{"formula": "Al4PdZn (100)", "sg": "I422", "case": "film thickness 6.2 Å", "xc": "LDA", "remark": "doubtful: it includes the strain energy of another functional's geometry", "surface energy [J/m2]": 1.27}
{"formula": "MoN (10-10)", "sg": "P63/mmc", "case": "film thickness 4.9 Å", "xc": "PBE", "remark": "doubtful: it includes the strain energy of another functional's geometry", "surface energy [J/m2]": 2.01}
{"formula": "ordered SnSe0.5Te0.5 (11-20)", "sg": "R-3m", "case": "film thickness 4.3 Å", "xc": "PBE", "remark": "doubtful: it includes the strain energy of another functional's geometry", "surface energy [J/m2]": 0.13}
{"formula": "ordered In0.5Al0.5P0.5Sb0.5 (11-20)", "sg": "P3m1", "case": "film thickness 8.6 Å", "xc": "PET-OMAD-S (machine-learned potential)", "surface energy [J/m2]": 0.54}